r2SCAN+rVV10 run on BaMg5Bi4 [P-3m1] finished: net spin moment = 0.00 μB per atom
DFT-r2SCAN run on calcium yttrium hydride (CaYH₄) [P4/mmm] finished: ΔHf = -0.70 eV/atom
DFT-r2SCAN run on intermetallic SrNiAg [P2₁/m] (remark: the magnetic order is undecided) finished: net spin moment = 0.23 μB per atom
r2SCAN+U, by a search for non-collinear orders run on mullite-type Fe₄Bi₂O₉ finished: net magnetic moment (non-collinear calculation) = 0.00 μB per formula unit
r2SCAN+rVV10 run on defect chalcopyrite Ga₂CdSe₄ [I-4] finished: net spin moment = 0.00 μB per atom
r2SCAN+rVV10 run on Cu3CdSbS5 [Pmn21] finished: density = 4.82 g/cm³, energy relative to the most stable decomposition products = 40 meV per atom, E_coh = 3.57 eV/atom, DOS(EF) = 0.04 per eV per atom
r2SCAN+U+rVV10 run on CrMoF7 [C2221] finished: theoretical lowest direct bandgap = 2.14 eV
DFT-r2SCAN run on potassium titanium nitride (KTi₂₂N₂₂) [P4/mmm], (001) slab finished: surface energy per unit area = 0.16 J/m2
diffusion Monte Carlo on cohesion (with LDA's fixed nodes) run on B24As3P [R3m] finished: DMC cohesive energy = 5.81 eV/atom
DFT-r2SCAN run on chromium manganese carbide (CrMn₄C₃) [Cmcm] finished: ΔHf = 0.01 eV/atom
r2SCAN+rVV10 run on GeSi₂Te₅ [P-1] finished: volume per atom = 33.5 Å3/atom
r2SCAN+U run on iron titanium oxide (Fe₄Ti₃O₁₂) [C2/m] finished: shear modulus = 75 GPa, Young's modulus = 197 GPa